DFT results

Calculations on Pt at the Ga position (Pt_Ga) in cubic gallium(III) arsenide (charge 0, spin 3/2, about Td symmetry, nucleus: As with 4 Ga at 2.45 to 2.46 Å, 6.18 Å from the atom with the most spin, mean of 12 alike) with DD-PBE0 on HSE06 geometries (remark: the ground state is unsure) yield a quadrupole coupling eQVzz/h of ⁷⁵As of 5.79 MHz and a net spin on the atom (in its Voronoi cell) of 0.032 electrons.